Computed values

[r²SCAN+rVV10//rev-vdW-DF2] Ta(CH₃C(CH₂)CH₃)F₄ adsorbed on Al₃Ta(110) terminated by a layer of Al atoms (remark: the same calculation in rev-vdW-DF2 missed its lab check): E_f (vs. Ta(s), CH₄(g), HF(g), H₂(g)) = -3.59 eV